First-principles data

rev-vdW-DF2 predicts that BeB2CN4 (Cm) has a volume of 9.0 Å³/atom. r2SCAN+rVV10 gives a BiAsSe₂S(0001) slab (No. 160) a surface energy of 0.16 J/m2. DFT-r2SCAN gives BaMgSc₂Al₂Si₂O₁₂ (No. 5) a shear modulus of 37 GPa and a Young's modulus of 98.7 GPa. HSEsol gives HgZnSi2As4 (I-4) a calculated least direct gap of 1.54 eV, a calculated band gap with spin-orbit coupling of 1.44 eV, a density of 5.83 g/cm³ and an energy above competing phases of 6 meV/atom.